## Kr in Fm-3m, no. 225
r²SCAN+D3(BJ) results
remark: doubtful
hole mass (harmonic mean over directions): 2.061 m_e

## MgMnSe2 (magnesium manganese selenide) in P-4m2, no. 115, under biaxial strain of +2% in the (001) plane
DFT-LDA results
hole mass (harmonic mean over directions): 0.348 m_e
largest spin moment on one atom: 4.144 μB
magnetocrystalline anisotropy (positive for an easy axis): 0.036 meV/atom
magnetocrystalline anisotropy per volume (positive for an easy axis): 0.229 MJ/m³
orbital moment of the most magnetic element: 0.018 μB